Compound	Space group	Theory	Calculated band gap [eV]
scheelite ThGeO₄	-	HSE06	6.13
SrPd2Sn4	Cmcm	r2SCAN+rVV10	0.00
Mg2CdZn2Te5	C2	HSE06	2.52
orthorhombic Ba₃CeS₇	Imm2, No. 44	HSE06	2.07